First-principles data

With r2SCAN+rVV10, we obtain for the reaction HfCp(NMe2)3 → C11H22HfN3* + H* (by C-H scission; HfCp(NMe2)3 = (cyclopentadienyl)tris(dimethylamido)hafnium) at a full inhibitor layer of thiophene (bound by thiophene → C4H3S* + ½ H2; 4.7 per nm²), less one molecule per cell, on clean Cu(111) (1.48 nm² cell) (remark: not checked against measurements; a product has no bond to the surface, and might desorb) a ΔE, separated reactants → adsorbed products of -0.01 eV.
With transition-state theory on r2SCAN+rVV10, we obtain for HfCl4 adsorbed on a full inhibitor layer of (dimethylamino)trimethylsilane (bound by SiMe3(NMe2) → SiC3H9* + C2H6N*; 1.2 per nm²), less one molecule per cell, on 0.50 ML O/W(110) in the (2×1) phase (3-fold hollow sites) (1.70 nm² cell, gas at 10 Pa) (remark: not checked against measurements; with estimated vibrations) a log₁₀ of the equilibrium fractional surface coverage of the undissociated molecule at 250 °C, reactions excluded of 0.0.
With r2SCAN+rVV10, we obtain for the reaction [C2H3O2]* + HfCp(OMe)3 → OMe* + [C2H3O2]Hf(C5H5)(OMe)2* (HfCp(OMe)3 = (cyclopentadienyl)trimethoxohafnium) at a full inhibitor layer of acetic acid (bound by AcOH + OH* → C2H3O2* + H2O; 6.7 per nm²), less one molecule per cell, on amorphous HfO2 with 6.7 OH per nm² (1.19 nm² cell) (remark: not checked against measurements; one patch of a glass that a learned potential made) a ΔE, separated reactants → adsorbed products of -1.52 eV.
With r2SCAN+rVV10, we obtain for the reaction O-H* + HfCl4 → O-HfCl3* + HCl at a full inhibitor layer of pyridine (bound by pyridine → C5H4N* + H*; 2.0 per nm²) on native oxide of molybdenum, modeled as amorphous MoO₃ with 4.1 OH per nm² (1.46 nm² cell) (remark: not checked against measurements; from a constrained structure, not a true saddle; its electronic state is in doubt; one patch of a glass that a learned potential made) a transition-state energy relative to the separated reactants of -1.19 eV, a barrier height measured from the adsorbed state of 0.82 eV and a transition-state destabilization by the inhibitor (positive if raised), inhibited minus uninhibited surface at their respective best sites of -0.52 eV.
Calculations on tris(acetylacetonato)iridium adsorbed on a full inhibitor layer of (dimethylamino)trimethylsilane (bound by SiMe3(NMe2) → SiC5H14N* + ½ H2; 1.9 per nm²), less one molecule per cell, on clean Ru(0001) (1.57 nm² cell) with transition-state theory on rev-vdW-DF2//r2SCAN+rVV10 (remark: not checked against measurements; with estimated vibrations) yield a lg(k_des/s⁻¹), molecular desorption, T = 150 °C of 10.8.
With RPBE//r2SCAN+rVV10, we obtain for the reaction C5H13O2Si* + H2 → C5H14O2Si + H* at a full inhibitor layer of trimethoxy(propyl)silane (bound by Si(nPr)(OMe)3 + H* → SiC5H13O2* + CH4O; 1.8 per nm²) on TiN(111) surface with a full O monolayer at bulk-continuation N sites, one in three O present as O-H (1.62 nm² cell) (remark: r2SCAN+rVV10 missed its lab check on layers' densities and losses; a lower path may exist) a barrier height measured from the adsorbed state of 2.71 eV and a transition-state energy relative to the separated reactants of 2.83 eV.
Calculations on the reaction N-H* + Ru(acac)2(CO)2 → N-Ru(acac)(CO)2* + Hacac (Ru(acac)2(CO)2 = bis(acetylacetonato)dicarbonylruthenium) on a-Si₃N₄ slab terminated by NH₂ (4.3 nm⁻²) and NH (4.3 nm⁻²) (2.33 nm² cell) with r2SCAN+rVV10 (remark: this method missed its lab check on barriers; its edge-sharing tetrahedra may be unusually reactive; one patch of a glass that a learned potential made; the saddle may be that of another motion; the slab has a lower form) yield a barrier height measured from the adsorbed state of 1.40 eV and a transition-state energy relative to the separated reactants of 0.36 eV.
Calculations on (1-ethyl-1,4-cyclohexadiene)(ethylbenzene)ruthenium adsorbed on a-SiO₂ with 4.1 F/nm² (1.45 nm² cell) with transition-state theory on HSE06-D3(BJ)//r2SCAN+rVV10 (remark: not checked against measurements; crowded by its periodic images; one patch of a glass that a learned potential made; the slab has a lower form) yield an activation energy for molecular desorption from the Arrhenius equation at 250 °C of 0.85 eV, a lg(k_des/s⁻¹), molecular desorption, T = 150 °C of 8.0, a lg(k_des/s⁻¹), molecular desorption, T = 250 °C of 10.0, a lg(k_des/s⁻¹), molecular desorption, T = 350 °C of 11.3 and a lg(k_des/s⁻¹), molecular desorption, T = 450 °C of 12.2.
Calculations on Si(NCO)4 adsorbed on a full inhibitor layer of (dimethylamino)trimethylsilane (bound by SiMe3(NMe2) → SiC5H14N* + ½ H2; 2.0 per nm²) on clean Mo(110) (1.54 nm² cell) with r2SCAN+rVV10 (remark: not checked against measurements; it binds more strongly between the inhibitors) yield an E_ads of the molecule (negative = bound) of -0.62 eV.
With r2SCAN+rVV10, we obtain for the reaction Si-H* + MoCl5 → Si-Cl* + MoHCl4 at a full inhibitor layer of butanethiol (bound by BuSH + NH2* → C4H9S* + NH3; 3.4 per nm²), less one molecule per cell, on Si(100)-(2×1) surface with one NH₂ and one H per dimer and all NH₂ groups aligned on one side of the row (1.18 nm² cell) (remark: an electron may have moved between the precursor and the surface) a r‡(Si–Cl) for the reacting atoms of 2.44 angstrom, a r‡(Mo–H) for the reacting atoms of 1.91 angstrom, a r‡(Si–H) for the reacting atoms of 1.63 angstrom and a r‡(Mo–Cl) for the reacting atoms of 2.53 angstrom.
Calculations on the reaction [C5H14NSi]* + HfCl4 → Cl* + [C5H14NSi]HfCl3* at a full inhibitor layer of (dimethylamino)trimethylsilane (bound by SiMe3(NMe2) → SiC5H14N* + ½ H2; 2.0 per nm²) on clean Rh(111) (0.99 nm² cell, gas at 10 Pa) with transition-state theory on r2SCAN+rVV10 (remark: not checked against measurements; r2SCAN+rVV10's magnetism here may be an artefact; with estimated vibrations) yield a log₁₀ of the Arrhenius prefactor for the surface reaction starting from the adsorbed state, in s⁻¹, at 250 °C of 12.1 and a log10 of the forward rate constant from the adsorbed state (s⁻¹) at 250 °C of 2.2.
Calculations on the reaction MoO(OH)(acac)2* + H2 → (MoO(OH)(acac)2·H2)* (with its H-H bond parted) on AlN(0001), with NH2 on three in four of the top Al atoms and NH3 on the rest, carrying the product of N-H* + MoO2(acac)2 → N-MoO(OH)(acac)2* (1.00 nm² cell) with rev-vdW-DF2//r2SCAN+rVV10 (remark: not checked against measurements; the path was followed in a higher electronic state; the polar slab has an unscreened field; the precursor's own reaction is doubtful; the reference surface relaxed to a lower form) yield a barrier height measured from the adsorbed state of 1.62 eV and a transition-state energy relative to the separated reactants of 1.49 eV.
Calculations on the reaction [C3H9O3Si]* + MoCl5 → Cl* + [C3H9O3Si]MoCl4* at a full inhibitor layer of trimethoxy(propyl)silane (bound by Si(nPr)(OMe)3 → SiC6H15O3* + ½ H2; 1.4 per nm²), less one molecule per cell, on clean Co(0001) (1.47 nm² cell, gas at 10 Pa) with transition-state theory on rev-vdW-DF2//r2SCAN+rVV10 (remark: not checked against measurements; a higher saddle may lie on the way; an upper limit; its electronic state is in doubt; other bonds change too; with estimated vibrations) yield a lg(r_net / s⁻¹) per site, competing pathways excluded, T = 250 °C of 4.1, a lg(r_net / s⁻¹) per site, competing pathways excluded, T = 400 °C of 4.1 and a lg(r_net / s⁻¹) per site, competing pathways excluded, T = 550 °C of 4.0.
With RPBE//r2SCAN+rVV10, we obtain for butanal adsorbed on bare c-TaN(100) (distorted) (1.54 nm² cell) (remark: not checked against measurements; a bond of the adsorbed molecule is much longer than in the gas; its electronic state is in doubt; the ideal slab's distortion is peculiar to this cell) an E_ads of the molecule (negative = bound) of -1.14 eV.
Calculations on tricarbonyl(2,3-dimethylbutadiene)ruthenium adsorbed on bare amorphous Al₂O₃ substrate (1.11 nm² cell) with rev-vdW-DF2//r2SCAN+rVV10 (remark: this method missed its lab check on desorption; one patch of a glass that a learned potential made) yield an E_ads of the molecule (negative = bound) of -1.05 eV.
With transition-state theory on HSE06-D3(BJ)//r2SCAN+rVV10, we obtain for the reaction Ge-H* + RuO4 → Ge-(RuO4·H)* on Si₀.₅Ge₀.₅(100) carrying OH on the Si and H on the Ge of each dimer, alternately on either side of the row (1.22 nm² cell, gas at 10 Pa) (remark: r2SCAN+rVV10 missed its lab check on sticking probabilities; a lower, reacted state exists; an electron probably moves on adsorption; its electronic state is in doubt; one random arrangement of the alloy) a lg(r_net / s⁻¹) per site, competing pathways excluded, T = 150 °C of 4.3, a lg(r_net / s⁻¹) per site, competing pathways excluded, T = 250 °C of 4.2, a lg(r_net / s⁻¹) per site, competing pathways excluded, T = 350 °C of 4.0 and a lg(r_net / s⁻¹) per site, competing pathways excluded, T = 450 °C of 3.8.